DFT results

Cs₂PtI₄Br₂ (I4/mmm, #139) by r2SCAN+rVV10 => main component Vzz of the EFG tensor at Cs -0.78 ×10²¹ V/m², EFG asymmetry parameter η at the Cs site 0.00, magnitude of e²qQ/h at the Cs site 0.064 MHz, position of the highest-frequency peak in the cesium NQR spectrum 0.014 MHz, main component Vzz of the EFG tensor at I 82.2 ×10²¹ V/m², EFG asymmetry parameter η at the I site 0.02
BaIrO₃ (P6₃mc, #186), Mössbauer signal from 193Ir nuclei by DFT (r2SCAN) => Ir Mössbauer isomer shift with respect to iridium metal -0.84 mm/s